We ran PBE on Ca2HfZrO6 (space group #123) and found that its atomic volume is 14.0 Å3/atom.
We ran PBEsol on NbP (space group Fm-3m) and found that its atomic volume is 15.8 Å3/atom.
When Au5Pd (space group #155) is calculated with MACE-MPA-0 (machine-learned potential), the atomic volume is 17.6 Å3/atom.
We ran PBE+D3 on AlBNP (space group #187) and found that its atomic volume is 14.8 Å3/atom.